DFT results

bare W(110), ordered monolayer of the phosphonic acid C10H6F17O3P (R-PO(OH)2 → RPO3* + H2, R = 1H,1H,2H,2H-perfluorodecyl), 3.54 molecules per nm², 1 per cell / rev-vdW-DF2 (remark: this kind of calculation missed its lab check) / monolayer height, measured from the uncoated surface's highest atom to the molecules' highest atom with H omitted 15.5 Å
a free-standing (111) film of 3 cation layers cut from polar orthorhombic (Pca21) ZrO2, polar axis c, with 1 × (OH⁻ added on the positive face and H⁺ added on the negative face) per 46 Å² cell / LDA on r2SCAN+rVV10 geometries (remark: not checked against measurements; sensitive to the arrangement of H) / electron potential energy in vacuum outside the positive polar surface minus that outside the negative one 0.33 eV
tetragonal (P42/nmc) HfO$_{2}$:Sr with Sr at a cation-site fraction of 3.12% and compensating V_O at an O-site fraction of 1.56%, clamped to the polar phase's (111) plane at -3% biaxial strain, in its own lowest orientation, one quasi-random Hf31SrO63 cell / r²SCAN (remark: the same calculation in r2SCAN+rVV10 missed its lab check; the tetragonal cell is distorted, and is tetragonal only on average) / ε$_{r}$^S (static, mean) 23.1 / static ε^S$_{33}$ in the film frame, fourfold axis at ~55° to the film normal 19.6 / smallest principal value of ε$_{r}$^S (static) 18.1 / intermediate principal component of the static permittivity tensor (clamped) 21.1 / highest principal static k value at fixed strain 30.0
bare molybdenum(110), reaction MoCl5 → MoCl5* (between the inhibitors) at a full inhibitor layer of butylamine (bound by BuNH2 → C4H10N* + ½ H2; 5.9 per nm²), less one molecule per cell,, 1.54 nm² cell, gas at 10 Pa / transition-state theory on r2SCAN+rVV10 (remark: not checked against measurements; from a constrained structure, not a true saddle; the adsorbed precursor is ionized, so this holds only at about one per cell; the top may be a constrained point on the way into the layer; with estimated vibrations) / log10 of net reaction events per site per second at 250 °C, disregarding competing reactions 4.1 / log10 of net reaction events per site per second at 400 °C, disregarding competing reactions 4.1 / log10 of net reaction events per site per second at 550 °C, disregarding competing reactions 4.0
reaction CH$_{2}$FI(g) + e⁻ → CH$_{2}$I(g) + F⁻(g) / B2GP-PLYP-D3(BJ)//ωB97X-D3(BJ) (remark: not checked against measurements) / 0 K thermochemical threshold energy 1.17 eV
tetragonal (P42/nmc) ZrO2 with Ge on 6.25% of the cation sites, with the dopants filling adjacent cation planes in turn, normal to the polar phase's c axis, stress-free, Zr30Ge2O64 cell / r²SCAN (remark: not checked against measurements) / shortest lattice parameter of the pseudocubic cell 5.076 Å / pseudocubic lattice parameter b$_{pc}$, with a$_{pc}$ ≤ b$_{pc}$ ≤ c$_{pc}$ 5.084 Å / longest edge of the pseudocubic cell 5.223 Å
transition state of the gas-phase ligand exchange Cu(dmap)2 + SiH2Cl2 → Cu(dmap)Cl + SiH2ClOCH(CH2N(CH3)2)(CH3), doublet path; dmap: 1-dimethylamino-2-propoxide / ωB97X-D3(BJ) / r(Cu–O) for the bond being broken 2.03 Å / Mayer bond order (MBO) of the Cu–O bond being broken 0.70 / r(Si–Cl) for the bond being broken 2.27 Å / Mayer bond order (MBO) of the Si–Cl bond being broken 0.79 / distance between the Cu and Cl atoms of the bond being made 2.50 Å / Cu–Cl Mayer bond order (forming bond) 0.38
Sn_In-H complex near the amorphous Al$_{2}$O$_{3}$/bixbyite In$_{2}$O$_{3}$(001) interface, 6.6 Å into the bixbyite In2O3 from interface 1 / HSE06 (remark: one site in one model; not checked against measurements) / binding energy E$_{B}$ of H (free-atom reference, ε$_{F}$ = E$_{VBM}$ of cubic bixbyite In$_{2}$O$_{3}$, positive for exothermic binding) 4.68 eV / H removal energy referenced to the free atom at E$_{F}$ = (E$_{c}$ + E$_{v}$)/2 of bixbyite In$_{2}$O$_{3}$ (positive if bound) 3.38 eV / E$_{b}$ vs. free H atom (E$_{F}$ = E$_{c}$ of bixbyite In$_{2}$O$_{3}$, > 0 if bound) 2.08 eV
CCHCHCHCC/Al$_{3}$Sc(111) with mixed Al/Sc termination / rev-vdW-DF2 / shortest C-Al distance (adsorbate C, surface Al) 2.06 Å / shortest C-Sc distance (adsorbate C, surface Sc) 2.11 Å / longest carbon-carbon bond length in the adsorbate 1.42 Å / length of the longest C-H bond within the adsorbed species 1.10 Å
SiH3(NMe2) adsorbed on β-Si3N4(0001) with 6.0 NH2 and 6.0 NH per nm², coverage 0.67 per nm², intact / HSE06-D3//r2SCAN+rVV10 (remark: not checked against measurements) / binding energy to the surface (negative if bound) -0.45 eV
Al–F bond-breaking reaction of AlF$_{2}$(H$_{2}$O)$_{3}$-F with HF in water, 3 further explicit waters, etchant at 1 mol/L, a path on which the metal first binds the new group / LC-ωPBE-D3(BJ)/SMD//B3LYP-D4 (remark: this method missed its lab check) / Gibbs free energy of the reactant complex relative to the separated reactants at 25 °C 0.7 kJ/mol / ΔG‡(TS1) vs. separated reactants (Al–F formation + H transfer, 25 °C) 26.2 kJ/mol / relative Gibbs energy ΔG of the intermediate (bond uncleaved, incoming non-water group bound to the metal, 25 °C, separated reactants as zero) -4.6 kJ/mol / ΔG(separated reactants → TS2) for Al–F bond cleavage with transfer of hydrogen at 25 °C 26.4 kJ/mol / G$_{rel}$ of the product complex (25 °C, reference: infinitely separated reactants) 9.4 kJ/mol
non-crystalline In-Zn oxide of metal composition In:Zn = 1:3, In atom (bonded to 6 O; 3.18 Å from the defect) at an O vacancy holding one H (charge -1; as H on metal; the missing O was bonded to 1 In and 3 Zn; nearest metals Zn at 1.5 Å, Zn at 1.7 Å, Zn at 1.8 Å, Zn at 2.6 Å and Zn at 2.9 Å) / HSE06 on r2SCAN geometries (remark: such values missed their lab check, which had only other elements; a learned potential made the glass; metals trap two of the electrons, and in HSE06 such forms are almost never as stable as charge +1) / ¹¹⁵In C_Q -127 MHz